- amorphous Si3N4 with 4.3 NH2 and 4.3 NH per nm² versus amorphous SiO2 with 4.1 OH per nm², initial uptake of (cyclopentadienyl)tris(dimethylamido)hafnium with no inhibitor, precursor at 10 Pa: transition-state theory on optB88-vdW//r2SCAN+rVV10 (no better than guessing on published processes) (remark: r2SCAN+rVV10 missed its lab check on sticking probabilities; first steps on ideal surfaces, not a film's selectivity; one patch of a glass that a learned potential made; the slab has a lower form; this approach missed its lab check on selectivity; uptake on Si3N4 may be too low) log10[uptake rate on Si3N4 / uptake rate on SiO2] at 150 °C -1.1, log10[uptake rate on Si3N4 / uptake rate on SiO2] at 250 °C -2.4, log10[uptake rate on Si3N4 / uptake rate on SiO2] at 350 °C -3.3